Calculated properties

Compound	Space group	System	measured	Method	Result
rutile IrO₂	-	+6.75% shear strain between [110] and [001]	-	r2SCAN+rVV10	density of states N(E) averaged over approximately E_F ± 0.2 eV 0.473 states/eV per atom; ΔE vs. the undeformed cell 17.34 meV per atom; shearing stress (τ) 7.798 GPa
triclinic Sr₄PSbICl	P1̄	P-1 order	-	SevenNet-l3i5+D3(BJ) (machine-learned potential)	mean atomic volume 34.3 Å³ per atom
tetragonal Th₂FeSnN₂As₂	P4̄m2	-	-	rSCAN	net magnetic moment μ 0.26 μB/atom
Sc4RhCo2Hg	R-3m	-	-	DFT (PBEsol)	net magnetic moment μ 0.06 μB/atom
cubic SnS₂	Fd3̄m	at 3 GPa	SnS2 (CdI2 type, P-3m1) at ambient pressure: smallest direct gap = 2.88 eV (single crystal, forbidden direct transitions, optical absorption)	DFT-LDA	computed direct band gap 1.067 eV
tetragonal Y₂Mn₃FeSi₄	P4̄m2	-	-	PET-OMat-S (machine-learned potential)	heat of formation -0.66 eV per atom
Ta4Au	Fmmm	+0.8% biaxial strain in the (001) plane	-	r2SCAN meta-GGA	maximum first-shell bond length around gold 3.474 Å; out-of-plane strain ε_⊥ for the (001) orientation -0.858 %
triclinic Be₂ZnCd₂SSe₄	P1	Cm order with 42% unlike pairs	-	DFT (PBEsol)	mean atomic volume 21.4 Å³ per atom